rev-vdW-DF2 gives atomic H adsorbed on Ru/Si-terminated CsCl-type RuSi(110) precovered with 6.2 CO per nm² (0.97 nm² cell) a smallest bond length between H of the adsorbate and Ru of the surface of 1.64 Å.
rev-vdW-DF2 gives Ru(Me-amd)2(CO)2 adsorbed on Ru(0001) (Me-amd: N,N'-dimethylacetamidinate) a smallest bond length between H of the adsorbate and Ru of the surface of 1.98 Å.